When SbAsS₂I₂ (#11) (4/4 superlattice) is calculated with GLLB-SC, the electron effective mass m* is 0.36 m₀.
We ran rev-vdW-DF2 on SnGeSeS (#6) (2/2 superlattice) (remark: doubtful) and found that its electron effective mass m* is 0.27 m₀.
When NbTaN₂ (#25) (2/2 superlattice) is calculated with LDA, the electron effective mass m* is 0.47 m₀.
We ran PBEsol on TiHfSi₂C₄ (#156) (1/1 superlattice) and found that its electron effective mass m* is 0.55 m₀.
We ran PBE on Zn4SeSTe2 (P3m1) (2 + 2 superlattice) and found that its electron effective mass m* is 0.10 m₀.
We ran PBE+D3(BJ) on wurtzite AlAs (P63mc) and found that its electron effective mass m* is 0.31 m₀. Experiment gives AlAs (F-43m) an electron mass of 0.71 m_e (low temperature).
We ran r2SCAN on Hf₂GeSiO₈ (#82) and found that its electron effective mass m* is 1.39 m₀.
We ran PBEsol on InScN₂ (#156) (4/4 superlattice) and found that its electron effective mass m* is 0.20 m₀.
When Ge4SSe3 (Pm) is calculated with rev-vdW-DF2, the electron effective mass m* is 0.24 m₀.
When K₄Cl₂IBr (#10) (1/1 superlattice) is calculated with r2SCAN, the electron effective mass m* is 0.39 m₀.
When yttrium tantalate (#119) is calculated with PBEsol (remark: doubtful), the electron effective mass m* is 0.49 m₀.
We ran PBE+U on FeSeS (P2/m) (1 + 1 superlattice) (remark: doubtful) and found that its electron effective mass m* is 0.69 m₀.
When yttrium niobate (#119) is calculated with PBEsol (remark: doubtful), the electron effective mass m* is 0.45 m₀.
When MoWSSe3 (P3m1) (1 + 1 superlattice) is calculated with GFN1-xTB (tight binding), the electron effective mass m* is 0.93 m₀.
We ran LDA on Zn₃Na₂Te₄ (#215) and found that its electron effective mass m* is 0.09 m₀.
We ran PBE+D3(BJ) on MoTeSe (R3m) and found that its electron effective mass m* is 0.49 m₀.
When Li3PSe2S2 (P-42m) (2 + 2 superlattice) is calculated with PBE, the electron effective mass m* is 1.28 m₀.
When Al₃PSb₂ (#44) is calculated with PBEsol, the electron effective mass m* is 0.36 m₀.
We ran PBEsol on BiLaTe₂F₂ (#156) (2/2 superlattice) and found that its electron effective mass m* is 0.56 m₀.
We ran r2SCAN on AgNaSe (#123) (2/2 superlattice) and found that its electron effective mass m* is 0.11 m₀.
When silicon diselenide (#122) is calculated with PBEsol, the electron effective mass m* is 0.51 m₀.
We ran PBEsol on AlGaAsP (#25) (1/1 superlattice) and found that its electron effective mass m* is 0.31 m₀.
When Sc2InN3 (Immm) is calculated with WC, the electron effective mass m* is 0.40 m₀.
When W2SSe3 (P3m1) is calculated with PBE+D3(BJ), the electron effective mass m* is 0.46 m₀.